Formula	Space group	System	Theory	Result
zinc-blende AlAs	F-43m, No. 216	(001) in-plane biaxial strain of +1.5%	GGA-PBE	E(ε) − E(0) 3.372 meV/atom; mean in-plane stress (negative in compression) 1.527 GPa
GeSb2O6	R3	on the lattice of SnSb2O6	SevenNet-l3i5 (machine-learned potential)	Hill shear modulus 26.66 GPa; Hill-averaged Young's modulus 62.87 GPa; C<sub>11</sub> 63.28 GPa; C<sub>12</sub> 30.90 GPa; C<sub>13</sub> -11.42 GPa; C<sub>33</sub> 157.2 GPa